{"compound": "tetragonal Sr2Ni3PtSb4", "space_group": "No. 115", "method": "r2SCAN", "N(E_F) [per eV per atom]": 0.55}
{"compound": "cubic Cu2AgSn", "space_group": "No. 225", "method": "r2SCAN", "N(E_F) [per eV per atom]": 0.21}
{"compound": "tetragonal SrAg2Ga2", "space_group": "No. 139", "method": "r2SCAN", "N(E_F) [per eV per atom]": 0.43}
{"compound": "tetragonal La2YAg5", "space_group": "No. 139", "method": "r2SCAN", "N(E_F) [per eV per atom]": 0.80}
{"compound": "triclinic Y13Co2", "space_group": "No. 2", "method": "r2SCAN", "N(E_F) [per eV per atom]": 1.02}
{"compound": "cubic Sc2RhPd", "space_group": "No. 225", "method": "r2SCAN", "N(E_F) [per eV per atom]": 0.53}
{"compound": "tetragonal PdAu2Zn3", "space_group": "No. 123", "method": "r2SCAN", "N(E_F) [per eV per atom]": 0.27}
{"compound": "orthorhombic TiV2Ga", "space_group": "No. 40", "method": "r2SCAN", "N(E_F) [per eV per atom]": 0.79}
{"compound": "LaAu2As2", "space_group": "I4/mmm", "method": "r2SCAN", "N(E_F) [per eV per atom]": 0.41}
{"compound": "orthorhombic LaFe10Si2", "space_group": "No. 71", "method": "r2SCAN", "N(E_F) [per eV per atom]": 0.58}
{"compound": "tetragonal Ti4VSi3", "space_group": "No. 140", "method": "r2SCAN", "N(E_F) [per eV per atom]": 0.66}
{"compound": "tetragonal La2MgCo2", "space_group": "No. 127", "method": "r2SCAN", "N(E_F) [per eV per atom]": 0.59}
{"compound": "tetragonal Pt2AuGa2", "space_group": "No. 127", "method": "r2SCAN", "N(E_F) [per eV per atom]": 0.21}
{"compound": "orthorhombic ScAgGa4", "space_group": "No. 71", "method": "r2SCAN", "N(E_F) [per eV per atom]": 0.32}
{"compound": "Y8PTe4Se3", "space_group": "R-3m", "method": "r2SCAN+rVV10", "N(E_F) [per eV per atom]": 0.37}
{"compound": "tetragonal ScCoBC", "space_group": "No. 129", "method": "r2SCAN", "N(E_F) [per eV per atom]": 0.43}
{"compound": "monoclinic Ca3Mg2Cu4", "space_group": "No. 12", "method": "r2SCAN", "N(E_F) [per eV per atom]": 0.51}
{"compound": "hexagonal CaCo2In9", "space_group": "No. 191", "method": "r2SCAN", "N(E_F) [per eV per atom]": 0.31}
{"compound": "monoclinic Rh3Zn8", "space_group": "No. 12", "method": "r2SCAN", "N(E_F) [per eV per atom]": 0.36}
{"compound": "tetragonal Mg2Au3In", "space_group": "No. 123", "method": "r2SCAN", "N(E_F) [per eV per atom]": 0.27}
{"compound": "orthorhombic Y3GeC", "space_group": "No. 63", "method": "r2SCAN", "N(E_F) [per eV per atom]": 0.38}
{"compound": "triclinic V2W2Mo5", "space_group": "No. 2", "method": "r2SCAN", "N(E_F) [per eV per atom]": 0.47}
{"compound": "hexagonal Nd5Ge3C", "space_group": "No. 193", "method": "r2SCAN", "N(E_F) [per eV per atom]": 0.93}
{"compound": "trigonal ZrNbGeC", "space_group": "No. 164", "method": "r2SCAN", "N(E_F) [per eV per atom]": 0.36}
{"compound": "rhombohedral Sc4RhIr2", "space_group": "No. 166", "method": "r2SCAN", "N(E_F) [per eV per atom]": 0.58}
{"compound": "cubic YRhPdZn", "space_group": "No. 216", "method": "r2SCAN", "N(E_F) [per eV per atom]": 0.54}
{"compound": "monoclinic Sc2Pt2In3Ge", "space_group": "No. 8", "method": "r2SCAN", "N(E_F) [per eV per atom]": 0.25}
{"compound": "tetragonal Sc5MgZr4", "space_group": "No. 123", "method": "r2SCAN", "N(E_F) [per eV per atom]": 1.06}
{"compound": "orthorhombic Ni12ZnB5", "space_group": "No. 71", "method": "r2SCAN", "N(E_F) [per eV per atom]": 0.43}
{"compound": "monoclinic K2Ni2PuS4", "space_group": "No. 12", "method": "r2SCAN", "N(E_F) [per eV per atom]": 0.45}
{"compound": "SmGa", "space_group": "Cmcm", "method": "r2SCAN", "N(E_F) [per eV per atom]": 0.68}
{"compound": "monoclinic Sc2Co2Ge2C", "space_group": "No. 12", "method": "r2SCAN", "N(E_F) [per eV per atom]": 0.54}